{"formula": "trigonal ZrP2O6F2", "sg": "P-3m1", "case": "2D slab, 3 layers", "xc": "vdW-DF2", "ionisation energy [eV]": 8.4}
{"formula": "orthorhombic YAl", "sg": "Cmcm", "case": "(001) slab, 4.4 Å film", "xc": "LDA", "calculated band gap [eV]": 0.0}